GGA-PBE predicts that a neutral $\mathrm{V_{Si}}$ center (site 9 of 9) in trigonal GeSi$_3$ (P3m1) (36-atom cell, Si-rich) (remark: doubtful: it includes the strain energy of another functional's geometry) has a defect formation enthalpy ΔH$_f$ of 2.4 eV. LDA predicts that a neutral $\mathrm{V_{Sc}}$ center in hexagonal ScBiO$_2$S (P$\bar{6}$m2) (30-atom cell, from the pure elements) (remark: doubtful: it includes the strain energy of another functional's geometry) has a defect formation enthalpy ΔH$_f$ of 10.7 eV. PBE+D3 gives a neutral Ga-on-Al antisite (site 1 of 3) in Ga3Al3As5Sb (P3m1) (36-atom cell, from the pure elements) (remark: doubtful: it includes the strain energy of another functional's geometry) a defect formation enthalpy ΔH$_f$ of 0.3 eV. GGA-PBEsol gives a neutral Al vacancy in wurtzite AlP (P63mc) (36-atom cell, Al-rich) a defect formation enthalpy ΔH$_f$ of 5.1 eV.